{"formula": "single Zn adatom at a type-A step edge (square microfacet) of Hf(0001)", "xc": "transition-state theory on r2SCAN+rVV10 with PBEsol's prefactor", "remark": "this method missed its lab check on barriers; the slab's magnetism may be an artefact; the prefactor is assumed, and may be tenfold off", "rate per path of descending the step by exchange (25 °C) [s⁻¹]": 0.012, "rate per path of descending the step by exchange (100 °C) [s⁻¹]": 8.9, "rate per path of descending the step by exchange (250 °C) [s⁻¹]": 16000, "rate per path of descending the step by exchange (400 °C) [s⁻¹]": 1e+06}
{"formula": "a single Mo adatom at an A step (with a square microfacet) of Ag(111)", "xc": "transition-state theory on PBEsol with r2SCAN+rVV10's prefactor", "remark": "the same calculation in r2SCAN+rVV10 missed its lab check on barriers; the adatom is metastable, as it's lower once it enters or rearranges the surface; the prefactor is assumed, and may be tenfold off", "rate per path of descending the step by exchange (25 °C) [s⁻¹]": 3.1e+08, "rate per path of descending the step by exchange (100 °C) [s⁻¹]": 1.6e+09, "rate per path of descending the step by exchange (250 °C) [s⁻¹]": 1.1e+10, "rate per path of descending the step by exchange (400 °C) [s⁻¹]": 3e+10}
{"formula": "a single Ir adatom at a B step (with a triangular microfacet), with Ni in every second site of its edge, of Ir(111)", "xc": "transition-state theory on RPBE with PBEsol's prefactor", "remark": "the same calculation in r2SCAN+rVV10 missed its lab check on barriers; the adatom is metastable, as it's lower once it enters or rearranges the surface; the added element's arrangement is assumed; the prefactor is assumed, and may be tenfold off", "rate per path of descending the step by exchange (25 °C) [s⁻¹]": 18000, "rate per path of descending the step by exchange (100 °C) [s⁻¹]": 800000, "rate per path of descending the step by exchange (250 °C) [s⁻¹]": 5.9e+07, "rate per path of descending the step by exchange (400 °C) [s⁻¹]": 6.4e+08}
{"formula": "a single Nb adatom at a close-packed step of V(110)", "xc": "transition-state theory on PBEsol", "remark": "the same calculation in r2SCAN+rVV10 missed its lab check on barriers; the prefactor is assumed, and may be tenfold off; only a scale, as the barrier is under 3 kT", "rate per path of descending the step by exchange (250 °C) [s⁻¹]": 1.3e+11, "rate per path of descending the step by exchange (400 °C) [s⁻¹]": 2.4e+11}
{"formula": "single Pd adatom at a type-A step edge (square microfacet) of Al(111)", "xc": "transition-state theory on r2SCAN+rVV10", "remark": "this method missed its lab check on barriers; the adatom is metastable, as it's lower once it enters or rearranges the surface; the prefactor is assumed, and may be tenfold off; only a scale, as the barrier is under 3 kT", "rate per path of descending the step by exchange (25 °C) [s⁻¹]": 1.9e+12, "rate per path of descending the step by exchange (100 °C) [s⁻¹]": 2e+12, "rate per path of descending the step by exchange (250 °C) [s⁻¹]": 2.1e+12, "rate per path of descending the step by exchange (400 °C) [s⁻¹]": 2.2e+12}
{"formula": "Pt adatom at a close-packed Ta(110) step", "xc": "transition-state theory on r2SCAN+rVV10 with PBEsol's prefactor", "remark": "this method missed its lab check on barriers; the program warned about an electronic state; the slab's magnetism may be an artefact; the prefactor is assumed, and may be tenfold off", "rate per path of descending the step by exchange (25 °C) [s⁻¹]": 0.00078, "rate per path of descending the step by exchange (100 °C) [s⁻¹]": 0.87, "rate per path of descending the step by exchange (250 °C) [s⁻¹]": 2600, "rate per path of descending the step by exchange (400 °C) [s⁻¹]": 220000}